Simulation summary

Calculations on the reaction Rh(acac)(cod)(g) + 53/4 O2(g) → Rh(s) + 13 CO2(g) + 7 H2(g) + 5/2 H2O(g) (acac: acetylacetonate, cod: 1,5-cyclooctadiene) with rev-vdW-DF2 (remark: this method missed its lab check, putting depositions too far uphill) yield an electronic reaction energy of -52.03 eV, a reaction free energy with each gas at 1 bar (200 °C) of -57.91 eV, a reaction free energy with each gas at 1 bar (300 °C) of -58.92 eV and a reaction free energy with each gas at 1 bar (400 °C) of -59.96 eV.

With rev-vdW-DF2, we obtain for the reaction Mo(PhEt)2(g) + 32/3 O3(g) → Mo(s) + 16 CO2(g) + 10 H2(g) (PhEt: ethylbenzene) (remark: this method missed its lab check, putting depositions too far uphill) an electronic reaction energy of -76.22 eV, a reaction free energy with each gas at 1 bar (200 °C) of -86.26 eV, a reaction free energy with each gas at 1 bar (300 °C) of -88.08 eV and a reaction free energy with each gas at 1 bar (400 °C) of -89.91 eV.

With optB88-vdW//rev-vdW-DF2, we obtain for the reaction Ru(C6H6)(chd)(g) + 5 H2(g) → Ru(s) + 6 C2H4(g) (chd: 1,3-cyclohexadiene) (remark: this method missed its lab check, putting depositions too far uphill) an electronic reaction energy of 0.16 eV, a reaction free energy with each gas at 1 bar (200 °C) of -0.32 eV, a reaction free energy with each gas at 1 bar (300 °C) of -0.55 eV and a reaction free energy with each gas at 1 bar (400 °C) of -0.75 eV.

Calculations on the reaction Ir(MeCp)(cod)(g) + 14 HCOOH(g) → Ir(s) + 28 CO(g) + 47/2 H2(g) (cod: 1,5-cyclooctadiene) with RPBE//rev-vdW-DF2 (remark: this method missed its lab check, putting depositions too far uphill) yield an electronic reaction energy of 29.36 eV, a reaction free energy with each gas at 1 bar (200 °C) of -1.16 eV, a reaction free energy with each gas at 1 bar (300 °C) of -6.24 eV and a reaction free energy with each gas at 1 bar (400 °C) of -11.36 eV.

With RPBE//rev-vdW-DF2, we obtain for the reaction Ta(CH3)3Cl2(g) + 4 [Al(CH3)2Cl]2(g) → Al3Ta(s) + 5 Al(CH3)Cl2(g) + 14 CH3(g) (remark: this method missed its lab check, putting depositions too far uphill) an electronic reaction energy of 25.53 eV, a reaction free energy with each gas at 1 bar (200 °C) of 14.25 eV, a reaction free energy with each gas at 1 bar (300 °C) of 12.22 eV and a reaction free energy with each gas at 1 bar (400 °C) of 10.22 eV.

Calculations on the reaction Co(CO)3(NO)(g) + 4 SiH2I2(g) → CoSi2(s) + 2 SiI4(g) + 3 CO(g) + 4 H2(g) + NO(g) with rev-vdW-DF2 (remark: this method missed its lab check, putting depositions too far uphill) yield an electronic reaction energy of 2.08 eV, a reaction free energy with each gas at 1 bar (200 °C) of -0.81 eV, a reaction free energy with each gas at 1 bar (300 °C) of -1.34 eV and a reaction free energy with each gas at 1 bar (400 °C) of -1.88 eV.

With optB88-vdW//rev-vdW-DF2, we obtain for the reaction RhCp(CO)2(g) + 2 AlH3(N(CH3)3)(g) → RhAl(s) + AlCp(g) + 2 N(CH3)3(g) + 2 CO(g) + 3 H2(g) (remark: this method missed its lab check, putting depositions too far uphill) an electronic reaction energy of 0.18 eV, a reaction free energy with each gas at 1 bar (200 °C) of -3.07 eV, a reaction free energy with each gas at 1 bar (300 °C) of -3.70 eV and a reaction free energy with each gas at 1 bar (400 °C) of -4.32 eV.

With optB88-vdW//rev-vdW-DF2, we obtain for the reaction Ta(CH3)3Cl2(g) + 2 SiCl4(g) + 13/2 H2(g) → TaSi2(s) + 3 CH4(g) + 10 HCl(g) (remark: this method missed its lab check, putting depositions too far uphill) an electronic reaction energy of 4.52 eV, a reaction free energy with each gas at 1 bar (200 °C) of 2.45 eV, a reaction free energy with each gas at 1 bar (300 °C) of 1.96 eV and a reaction free energy with each gas at 1 bar (400 °C) of 1.49 eV.

With r2SCAN+rVV10//rev-vdW-DF2, we obtain for the reaction Ir(EtCp)(cod)(g) + AlH3(N(CH3)3)(g) → IrAl(s) + cyclo[C(CHCH3)CHCHCHCH](g) + 5 C2H4(g) + HCN(g) + 2 H2(g) (cod: 1,5-cyclooctadiene) (remark: this method missed its lab check, putting depositions too far uphill) an electronic reaction energy of 3.77 eV, a reaction free energy with each gas at 1 bar (200 °C) of -2.35 eV, a reaction free energy with each gas at 1 bar (300 °C) of -3.49 eV and a reaction free energy with each gas at 1 bar (400 °C) of -4.62 eV.

Calculations on the gas-to-solid reaction forming one TiSi₂(s) from Ti(C₆H₆)₂(g) and 2 SiH₃N(CH₃)₂(g), with 2 C₆H₆(g), 2 CH₃NCH₂(g) and 4 H₂(g) as by-products with RPBE//rev-vdW-DF2 (remark: this method missed its lab check, putting depositions too far uphill) yield an electronic reaction energy of 0.36 eV, a reaction free energy with each gas at 1 bar (200 °C) of -3.01 eV, a reaction free energy with each gas at 1 bar (300 °C) of -3.62 eV and a reaction free energy with each gas at 1 bar (400 °C) of -4.23 eV.

With rev-vdW-DF2, we obtain for the reaction 5/2 Mo(s) + CO(g) → Mo2C(s) + 1/2 MoO2(s) (remark: not checked against measurements) an electronic reaction energy of -2.99 eV, a reaction free energy with each gas at 1 bar (200 °C) of -2.08 eV, a reaction free energy with each gas at 1 bar (300 °C) of -1.90 eV and a reaction free energy with each gas at 1 bar (400 °C) of -1.72 eV.

Calculations on the reaction 5/2 RuSi(s) + [RuF5]2(g) → 9/2 Ru(s) + 5/2 SiF4(g) with optB88-vdW//rev-vdW-DF2 (remark: this method missed its lab check, putting depositions too far uphill) yield an electronic reaction energy of -16.63 eV, a reaction free energy with each gas at 1 bar (200 °C) of -17.57 eV, a reaction free energy with each gas at 1 bar (300 °C) of -17.76 eV and a reaction free energy with each gas at 1 bar (400 °C) of -17.94 eV.